a-InGaZnO<sub>4</sub> (low density, 5.24 g/cc), O atom (bonded to 3 In and 1 Zn; 2.78 Å from the defect) at an O vacancy holding one H (charge -1; as H on metal; the missing O was bonded to 2 In and 2 Zn; nearest metals Zn at 2.1 Å, In at 2.2 Å, In at 2.3 Å, Zn at 2.3 Å and Ga at 3.4 Å) by r2SCAN meta-GGA (remark: such values missed their lab check; a learned potential made the glass; it may ionize in a larger cell; metals trap two of the electrons, and in HSE06 such forms are almost never as stable as charge +1) -> C_Q(¹⁷O) 2.61 MHz, EFG asymmetry parameter η 0.26